{"compound": "gaseous Zr(O)H", "system": "name: hydridooxozirconium", "method": "binary-encounter-Bethe (BEB) theory on Hartree-Fock orbitals with an ωB97M-V threshold", "remark": "not checked against measurements; Hartree-Fock's electronic state may differ from DFT's", "peak total electron-impact ionisation cross-section [Å²]": 6.98, "electron impact energy at maximum σ_ion [eV]": 67}
{"compound": "gaseous YH(OMe)2", "system": "name: hydridodimethoxoyttrium", "method": "binary-encounter-Bethe (BEB) theory on Hartree-Fock orbitals with an ωB97M-V threshold", "remark": "not checked against measurements; Hartree-Fock's electronic state may differ from DFT's", "peak total electron-impact ionisation cross-section [Å²]": 13.4, "electron impact energy at maximum σ_ion [eV]": 79}